First-principles data

* RuCo2Al3 (P4/mmm, no. 123): GGA-PBEsol volume 12.0 Å³ per atom
* CoPd4Ni2Cu (P4mm), +2% biaxial strain in the (001) plane: SevenNet-0 (machine-learned potential) volume 13.5 Å³ per atom
* GaAl3BN5 (R3m): GGA-PBEsol electron effective mass m* 0.40 m_0
* In3CdBi (P21/m, no. 11): MACE-MPA-0 (machine-learned potential) (remark: doubtful) volume 27.9 Å³ per atom
* La6GeBi2 (Amm2): LDA calculated energy gap 0.00 eV
* ordered Sn0.75Ge0.25Se (R3m, no. 160), -0.5% uniaxial strain along [0001]: GGA-PBEsol volume 25.8 Å³ per atom
* Mg2Al2Se5 (P-3m1), +1.5% shear strain between [1-100] and [0001]: TM electron effective mass m* 0.21 m_0
* PoBiBr (P3m1, no. 156), +1% uniaxial strain along [11-20]: r2SCAN+rVV10 volume 35.9 Å³ per atom
* MgAl2SiO6 (R-3): r²SCAN electron effective mass m* 0.40 m_0
* CuV4AlTe8 (P-42m, no. 111): GGA-PBEsol D(E) averaged from about 0.4 eV below to about 0.4 eV above E_F 0.609 states/eV per atom, spin polarisation near the Fermi level 96.58 %, maximum atom-resolved spin moment 2.003 μ_B
* SnPtS2Te2 (P2/m, no. 10), +2.4% biaxial strain in the (001) plane, other dimensions held: LDA calculated energy gap 0.00 eV
* Mn4Ni5 (I4/mmm, no. 139), +3% biaxial strain in the (001) plane: HSE (remark: not the ground state) D(E) averaged from about 0.2 eV below to about 0.2 eV above E_F 0.413 states/eV per atom, spin polarisation near the Fermi level -47.94 %, maximum atom-resolved spin moment 3.899 μ_B